First-principles data

hydroxylated monoclinic HfO₂ (001) facet with 7.6 μ-OH groups per nm², F atom (in F5Mo; bonded to Mo, and to Hf of the surface) of reacted MoF6 (split into F5MoO (with O from the slab, on Hf) and F (on Hf)), coverage 0.95 per nm²; r2SCAN ΔSCF on r2SCAN+rVV10 geometries (remark: not checked against measurements; other products may be lower); core-level F 1s binding-energy shift (relative to F bonded to Mo in gaseous MoF6): -3.22 eV; initial-state part of the F 1s shift (relative to F bonded to Mo in gaseous MoF6): -2.46 eV; final-state (screening) part of the F 1s shift (relative to F bonded to Mo in gaseous MoF6): -0.76 eV